Computed values

According to GGA-PBE, Co$_3$Ni$_2$Si$_{10}$ [C2/m] (uniaxial strain ε = +3% along [010]) has a lattice constant a of 12.57 Å, a unit-cell parameter b of 3.914 Å, a unit-cell parameter c of 9.258 Å, a density ρ of 4.853 g/cm3, an average nearest-neighbor distance of 2.311 Å and a minimum distance from Ni to its nearest neighbors of 2.331 Å. At the GGA-PBEsol level, Zr$_4$Al$_2$SbP [Pm] (+1.5% isotropic strain within the (001) plane) shows a lattice constant a of 5.516 Å, a unit-cell parameter b of 3.943 Å, a unit-cell parameter c of 7.129 Å, a density ρ of 6.121 g/cm3, an average nearest-neighbor distance of 2.689 Å and a minimum distance from P to its nearest neighbors of 2.544 Å. According to r²SCAN, ordered Ta$_{0.2}$Nb$_{0.8}$N [Cm] (uniaxial strain ε = -1% along [001]) has a lattice constant a of 7.713 Å, a unit-cell parameter b of 2.956 Å, a unit-cell parameter c of 9.937 Å, a density ρ of 9.582 g/cm3, an average nearest-neighbor distance of 2.208 Å and a minimum distance from N to its nearest neighbors of 2.196 Å. At the GGA-PBE level, LaY4N5 [R-3m] shows a lattice constant a of 3.520 Å, a unit-cell parameter c of 43.32 Å, a density ρ of 6.051 g/cm3 and an average nearest-neighbor distance of 2.482 Å. According to GGA-PBEsol, RuPdNi$_2$Ge$_4$ [Pm] (-1.5% isotropic strain within the (001) plane) has a lattice constant a of 5.593 Å, a unit-cell parameter b of 3.173 Å, a unit-cell parameter c of 6.314 Å, a density ρ of 9.121 g/cm3, an average nearest-neighbor distance of 2.393 Å and a minimum distance from Ni to its nearest neighbors of 2.397 Å. At the r²SCAN level, Zr$_2$Si$_3$C$_3$Sn$_2$ [P3m1] (at 6 gigapascals) shows a lattice constant a of 3.146 Å, a unit-cell parameter c of 18.41 Å, a density ρ of 5.682 g/cm3, an average nearest-neighbor distance of 2.113 Å, a minimum distance from Si to its nearest neighbors of 1.803 Å and a d$_{max}$ from Si to its first coordination shell of 1.925 Å. According to PBE+D3(BJ), TaWS$_3$Se [P3m1] has a lattice constant a of 3.256 Å, a unit-cell parameter c of 12.23 Å, a density ρ of 7.984 g/cm3 and an average nearest-neighbor distance of 2.458 Å. At the GGA-PBEsol level, CrTiCN [Cm] shows a lattice constant a of 5.062 Å, a unit-cell parameter b of 2.991 Å, a unit-cell parameter c of 5.044 Å, a density ρ of 5.824 g/cm3, an average nearest-neighbor distance of 2.052 Å and a β angle of the conventional unit cell of 110.0 °.